Calculated properties

[PW91] YGaN2 in No. 115: formation energy = -1.03 eV/atom
[RPBE] Ta3VC2 in No. 156 (remark: doubtful: it includes the strain energy of another functional's geometry): formation energy = -0.57 eV/atom
[DFT-PBE] rutile SnO2 in No. 136, started as rutile: formation energy = -1.64 eV/atom [lab value: formation enthalpy = -580.7 kJ/mol (tetragonal, 298 K)]
[DFT-PBE] ZrVC2 in No. 160 (remark: doubtful: it includes the strain energy of another functional's geometry): formation energy = -0.06 eV/atom
[DFT-PBEsol] half-Heusler LiZnAs in F-43m: formation energy = -0.49 eV/atom
[PET-OMAD-S (machine-learned potential)] Li4HI3 in No. 221: formation energy = -0.95 eV/atom
[DFT (LDA)] NiRhAl2 in No. 123: formation energy = -0.91 eV/atom
[r²SCAN+rVV10] LiYTe2 in R-3m: formation energy = -1.54 eV/atom